DFT results

[PBE] Ni2TlS2 (I4/mmm, No. 139): energy of formation = -0.33 eV per atom
[r2SCAN] CoSr2SbO6 (R-3, No. 148), without spin polarization: energy of formation = -2.20 eV per atom